[1-10] symmetric tilt boundary Σ17(334) in Al (fcc)
functional: RPBE
remark: the same calculation in r2SCAN missed its lab check
grain boundary energy: 0.384 J/m²

dissociation of adsorbed CH2NH into adsorbed CHNH and H on the Al/Ir-terminated IrAl(110) surface
functional: harmonic transition-state theory on r2SCAN+rVV10//rev-vdW-DF2
remark: the same calculation in rev-vdW-DF2 missed its lab check on barriers
log10 of the forward rate constant in s⁻¹ (200 °C): 9.6
log10 of the forward rate constant in s⁻¹ (300 °C): 10.2
log10 of the forward rate constant in s⁻¹ (400 °C): 10.7
log10 of the backward rate constant in s⁻¹ (300 °C, per site at unit coverages): 4.6
log10 of the reaction probability per collision from the gas (300 °C): 0.0

CHCCH* → CHC* + CH* on Al-terminated RuAl(100)
functional: optB88-vdW//rev-vdW-DF2
remark: not checked against measurements
reaction energy (each species adsorbed separately): 1.10 eV

α-quartz silicon(IV) oxide [P3221], Ag on the Si site (AgSi), in its lowest form at each charge
functional: DFT-HSE06
remark: not checked against measurements
relaxation volume (charge -2, Fermi level at the valence band top): 22.9 Å³
relaxation volume (charge -2, Fermi level at the conduction band bottom): -10.8 Å³

reaction Me-amd* + HI* → HMe-amd* + I* on Rh(111), HMe-amd: N,N'-dimethylacetamidine, Me-amd: N,N'-dimethylacetamidinate
functional: rev-vdW-DF2
I-H distance in the transition state (breaking bond): 1.69 Å
N-H distance in the transition state (forming bond): 2.02 Å
magnitude of the transition state's imaginary frequency (rigid slab): 277 cm-1
net Bader charge on the adsorbate in the transition state: -0.15 e
zero-point correction to the forward barrier: -0.02 eV

Ru(0001) (clean surface), (cyclopentadienyl)tris(dimethylamido)hafnium adsorbed on a full inhibitor layer of methanesulfonic acid (bound by MeSO3H → CH3SO3* + ½ H2; 5.7 per nm²), 1.57 nm² cell
functional: transition-state theory on optB88-vdW//r2SCAN+rVV10
remark: not checked against measurements; with estimated vibrations
Arrhenius activation energy of molecular desorption (250 °C): 0.80 eV
log10 of the rate constant of molecular desorption in s⁻¹ (150 °C): 9.5
log10 of the rate constant of molecular desorption in s⁻¹ (250 °C): 11.4
log10 of the rate constant of molecular desorption in s⁻¹ (350 °C): 12.6

supported Co_3 cluster on a single layer of WSe2, lowest form found, unreacted with the surface
functional: rev-vdW-DF2
remark: the same calculation in r2SCAN+rVV10 missed its lab check; an atom lies within the surface; rests on an intact structure that is metastable against reacting with the surface
energy to detach one atom as an isolated adatom: 0.56 eV

gas-phase ion-pair formation e⁻ + InMe3(OH2) → InMe3⁻ + H2O⁺ + e⁻
functional: ωB97M-V//ωB97X-D3(BJ)
remark: not checked against measurements
thermochemical threshold energy at 0 K: 12.67 eV

CH2N(ads) → HCN(ads) + H(ads) on the Cu(111) surface
functional: rev-vdW-DF2
C-H distance in the transition state (breaking bond): 1.58 Å
magnitude of the transition state's imaginary frequency (rigid slab): 682 cm-1
net Bader charge on the adsorbate in the transition state: -0.46 e
zero-point correction to the forward barrier: -0.21 eV

wurtzite AlN with Gd on 8.33% of the cation sites, (0001) film at -3% biaxial strain, one quasi-random Al44Gd4N48 cell, uniform polarization reversal through the layered hexagonal structure
functional: HSE06 on r2SCAN+rVV10 geometries
remark: not checked against measurements
switching barrier: 634.1 meV per formula unit

wurtzite gallium mononitride, Ge on the N site (GeN), charge 0, spin 1/2, about C1 symmetry, nucleus: Ga with 4 N at 1.93 to 1.95 Å, 5.0 Å from the atom with the most spin
functional: DFT-HSE06
remark: the isotropic part lacks core polarization
isotropic ⁶⁹Ga hyperfine coupling a: 24.9 MHz
axial ⁶⁹Ga hyperfine coupling b (A∥ = a + 2b): 3.45 MHz

antipolar o-ZrO2 (010) film (Pbca, freestanding, 6 cation layers thick), indexed on a 10.1 × 5.3 × 5.1 Å cell, with 5 H2O taken up on each face per 51 Å² cell
functional: one-shot HSE06 on r2SCAN+rVV10 orbitals and geometries
remark: the same calculation in r2SCAN+rVV10 missed its lab check
surface energy (mean of both faces, relative to the crystal and free H2O at 0 K): -0.12 J/m²
energy change from the bare film (per H2O taken up, negative if favorable): -1.063 eV

S substituting for Si at the (011) twin boundary in MnP-type NiSi, 3.01 solute atoms per nm²
functional: LAK + Landauer transport
remark: the same calculation in r2SCAN missed its lab check on pure metals' clean boundaries; may not be converged
specific resistance added to the clean boundary's: 0.27 fΩ m²
specific resistance: 2.16 fΩ m²
mean electron reflection probability: 54.7 %
Landauer conductance per area: 0.2535 ×10¹⁵ S/m²

hydroxylated (0001) surface of wurtzite ZnO with 5.6 bridging OH groups per nm², surface O atom (bonded to H and 2 Zn; accepting an H bond from O; 0.1 Å above the adsorbate-free surface's top heavy atom) beside the adsorbed product of the step O-H* + Hf(NMe2)4 → O-Hf(NMe2)3* + HNMe2, coverage 0.92 per nm²
functional: r2SCAN ΔSCF on r2SCAN+rVV10 geometries
remark: its lab check passed, but had no case like this; the slab has an unscreened polarization field; the slab's own field lowers the top's lines by roughly 0.2 eV against the substrate's; the product may have lower forms
core-level O 1s binding energy (from the vacuum level of the adsorbate-free surface, calibrated to one measured line): 534.67 eV
core-level O 1s binding-energy shift (relative to the substrate's own line): 1.40 eV
initial-state part of the O 1s shift (relative to the substrate's own line): 0.42 eV

GaAs(110) passivated with one OH group on every outermost Ga and one H atom on every outermost As, band of the bend of AsH bonded to three Ga (12 modes per cell), 1.4 nm² cell
functional: r2SCAN+rVV10
remark: not checked against measurements
infrared intensity (per cell, field normal to the surface): 1.5 km/mol

sinoite (disilicon dinitride oxide), O vacancy (VO), net spin 1 μB at charge -1 and 0 μB at charge -2
functional: DFT-HSE06
remark: a lower electronic state was found; such barriers missed their lab check, and real ones can be far lower
classical capture barrier from the configuration-coordinate curves (electron capture at charge -1): 0.18 eV
Marcus capture barrier (electron capture at charge -1): 0.19 eV